[AM05+U] BaNi4O8 (R-3m): highest spin magnetic moment among all atomic sites = 1.743 μ_B
[r2SCAN+D3(BJ)] V2ZrS5Te (P3m1): D_calc = 4.348 g/cm³, mean nearest-neighbour distance = 2.476 angstrom, cell parameter a = 3.393 angstrom, c-axis length = 18.42 angstrom, mean Zr-site bond distance (CN = 6) = 2.535 angstrom
[PET-OMAD-S (machine-learned potential)] CsBeSb (P-6m2): bulk elastic modulus = 30 GPa
[PBEsol] LuScIn4S8 (C2/m), -1% (010) biaxial strain: average DOS within approximately ±0.4 eV of the Fermi level = 0.381 states/eV per atom, E(ε) − E(0) = 1.055 meV/atom, average in-plane normal stress (+ tensile, − compressive) = -0.711 GPa